Simulation summary

- rhombohedral BBO [R-3c], (10-17) slab, O-terminated, with O (out of BO), B, BaO2, B (out of BO) and 2 O beneath, from the bulk band edges: r2SCAN ionization potential 6.76 eV
- zinc-blende GaSb [F-43m], Zn on Ga's site next to a vacancy of Ga: HSE06 (remark: the host may rearrange around Zn_Ga–v_Ga(0)) defect magnetic moment μ in the q = 0 state 0 μB
- apatite-type strontium fluorovanadate, fluorine antisite on the oxygen site, atomic position 12i: 0.09, 0.34, 0.57: r2SCAN with HSE06 band edges (remark: further charges may be stable) emission linewidth at 300 K for hole capture by the 0 charge state 0.76 eV
- monoclinic Zr3Sn2Se8 [C2/m], hydrogen interstitial, at the defect's most favorable μ limit: r2SCAN+rVV10 with HSE06 band edges (remark: further charges may be stable) ΔHf (EF = E_VBM + Eg/2) 1.05 eV
- tetragonal La3Ni2B2N3 [I4/mmm], single B ↔ Ni site swap, charge: 0: r2SCAN formation energy of a close antisite pair 1.98 eV
- Ca3Ge0.619Sn0.381O [Pm-3m], statistically disordered mixed crystal: HSE06 theoretical band gap bowing parameter 0.01 eV
- orthorhombic Ba2Ge2Te5 [Pna2_1], vacancy on the barium sublattice, Wyckoff site 4a, x = 0.18, y = 0.06, z = 0.48: r2SCAN+rVV10 with HSE06 band edges (remark: further charges may be stable) number of unpaired electrons per defect of charge -1 1, number of unpaired electrons per defect of charge -2 0.00
- trigonal BiGaTeO6 [P312], chromium incorporated on the gallium sublattice: r2SCAN with HSE06 band edges (remark: further charges may be stable) number of unpaired electrons per defect of charge +2 1, number of unpaired electrons per defect of charge +1 2, number of unpaired electrons per defect of charge 0 3, number of unpaired electrons per defect of charge -2 3